DFT results

crystal, space group, case, observed, theory, remark, defect formation energy [eV]
MgCuO2, Cmme, "neutral Cu-site vacancy, 32-atom simulation cell, with respect to the elemental phases", -, DFT (LDA), doubtful: it includes the strain energy of another functional's geometry, 1.05
Sn3Ge12Si, Pm, "neutral Ge-on-Sn antisite (next to 4 Ge), 32-atom cell, from the pure elements", -, DFT (r2SCAN), -, -0.05
V6MnCo, P4/mmm, "neutral Co vacancy, 32-atom cell, from the pure elements", -, hybrid DFT (HSE06), doubtful: it includes the strain energy of another functional's geometry, 3.79
Sr2Pt4Ga3As, C222, "neutral native Pt interstitial, 30-atom simulation cell, with respect to the elemental phases", -, SevenNet-0 (machine-learned potential), doubtful: it relaxed to a cell whose proportions differ from the given one's by over 8%, 0.06
Ti4CuBi2, C2/c, "neutral Ti-on-Bi antisite, 28-atom cell, from the pure elements", -, DFT (LDA), doubtful: it includes the strain energy of another functional's geometry, 1.94
MgY2HfO6, R3, "neutral Y-site vacancy (site 2 of 2), 40-atom simulation cell, with respect to the elemental phases", -, DFT (r2SCAN), -, 13.43
SrNi4SbAs2, P4/mmm, "neutral As-on-Ni antisite, 32-atom simulation cell, with respect to the elemental phases", -, SOGGA, doubtful: it includes the strain energy of another functional's geometry, 0.54
VZn7, Fm-3m, "neutral Zn vacancy (next to 2 V and 10 Zn), 32-atom cell, V-rich", -, DFT (r2SCAN), "doubtful: the cells may be in different spin or electronic states, so their differences needn't come from the stated change", -0.15
K2NaInSb2, Cmce, "neutral Sb-site vacancy (4-fold site), 24-atom simulation cell, with respect to the elemental phases", -, SevenNet-l3i5 (machine-learned potential), -, 0.93
Pd2AgSe4, Fd-3m, "neutral Ag-on-Pd antisite, 56-atom simulation cell, with respect to the elemental phases", -, DFT-PBEsol, -, 1.15
ErPd3S4, Pm-3n, "neutral Er-site vacancy, 32-atom simulation cell, with respect to the elemental phases", -, DFT-PBEsol, -, 5.55
AgCu7, Cmmm, "neutral Ag-site vacancy, 32-atom simulation cell, Cu-rich chemical potentials", -, hybrid DFT (HSE06), doubtful: it includes the strain energy of another functional's geometry, 1.12
ZrTi3Ge2, I4mm, "neutral N interstitial, 30-atom cell, from the pure elements", -, vdW-DF3-opt1, doubtful: it includes the strain energy of another functional's geometry, -1.30
Mg2Ni3As, R-3m, "neutral As-on-Ni antisite, 24-atom simulation cell, with respect to the elemental phases", -, r2SCAN-L, doubtful: it includes the strain energy of another functional's geometry, 1.40
ordered Zr1.5Ti0.5CSn, P3m1, "neutral Sn-on-Ti antisite, 32-atom simulation cell, with respect to the elemental phases", -, vdW-DF3-opt1, doubtful: it includes the strain energy of another functional's geometry, 3.92
hcp Rb, P63/mmc, "neutral Rb vacancy, 36-atom cell, from the pure elements", Rb (Im-3m): vacancy formation energy = 0.27 eV, DFT (r2SCAN), -, 0.34
Cd7Se5Te2, I-4m2, "neutral Cd-site vacancy (site 4 of 4), 28-atom simulation cell, with respect to the elemental phases", -, r2SCAN+rVV10, doubtful: it includes the strain energy of another functional's geometry, 2.68
NiAg3In6, P3m1, "neutral In-site vacancy (next to 2 Ag, 6 In and 3 Ni), 30-atom simulation cell, with respect to the elemental phases", -, DFT-PBEsol, doubtful, 0.05
Sr2LaTaO6, P2_1/c, "neutral O-site vacancy (site 1 of 3), 40-atom simulation cell, with respect to the elemental phases", -, DFT-PBEsol, -, 6.59
alpha-BiSeO3Cl, -, "neutral native Se interstitial, 24-atom simulation cell, with respect to the elemental phases", -, DFT (r2SCAN), -, 1.95
MgSnIn4Se8, R3m, "neutral Sn-on-Se antisite (next to 3 In and 1 Mg), 28-atom simulation cell, with respect to the elemental phases", -, r2SCAN+SOC, doubtful: it includes the strain energy of another functional's geometry, 2.58
Hf3Pt2NiAl3, P31m, "neutral Pt vacancy, 27-atom cell, from the pure elements", -, MACE-MPA-0 (machine-learned potential), -, 3.59
Zn3Ga3Al, R-3, "neutral Zn-on-Ga antisite, 28-atom simulation cell, with respect to the elemental phases", -, DFT (r2SCAN), -, 0.02
In5NAs4, I-4, "neutral H in an interstitial position, 30-atom simulation cell, with respect to the elemental phases", -, hybrid DFT (HSE06), doubtful: it includes the strain energy of another functional's geometry, 0.66